Simulation summary

Compound & Space group & Functional & Density of states within about 0.4 eV of the Fermi level [states/eV per atom] \\
\hline
tetragonal NiIn3AuAg & I4/mmm, #139 & DFT (r2SCAN) & 0.410 \\